First-principles data

Within GGA-PBEsol, Cu2TlSe2O10 (C2/m) (+3% biaxial strain in the (001) plane, other dimensions held) (remark: doubtful) is found to have an energy difference ΔE with respect to the unstrained lattice of 2.976 meV/atom and an avg. in-plane stress (+ = tension) of 1.566 GPa.

Cs4BiVCl12 (cesium bismuth vanadium chloride) (R-3m, rhombohedral) was studied in GGA-PBE, where its volume per atom equals 34 Å³ per atom.